An H atom (of a hydroxyl; nearest O at 1.015 and 1.55 Å; its O has Ga at 1.88 Å (which has 4 O), Ga at 2.06 Å (6 O), In at 2.57 Å (6 O)) at interstitial H (charge -1; as a hydroxyl; nearest metals Ga at 2.4 Å, Ga at 2.5 Å, Ga at 2.7 Å, In at 2.8 Å and Ga at 2.9 Å) in InGaZnO$_{4}$ (amorphous) was studied in DFT-r2SCAN (remark: such values missed their lab check, which had only other elements; a learned potential made the glass; it may ionize in a larger cell; metals trap two of the electrons, and in HSE06 such forms are almost never as stable as charge +1), where its quadrupole coupling C_Q of ²H equals 0.158 MHz and its field-gradient asymmetry η equals 0.10.